Crystal & Space group & System & Method & Result \\
\hline
NiTa2 & Fm-3m & -1.6% uniaxial strain along [001] & EAM (force field) & strain-induced change in total energy 0.059 meV atom⁻¹; uniaxial stress σ (positive in tension) -0.145 GPa \\
La2C3 & I-43d & -0.8% biaxial strain in the (001) plane & PET-MAD-S 1.6 (machine-learned potential) & strain-induced change in total energy 1.340 meV atom⁻¹; mean biaxial stress (tension positive) -1.585 GPa \\